Formula  Symmetry  System  Functional  Remark  Surface energy per unit area [J m⁻²]
Mg3Zn2Sn  P4/mmm  (110) surface, 4.7 Å film  r2SCAN+SOC  doubtful: it includes the strain energy of another functional's geometry  0.62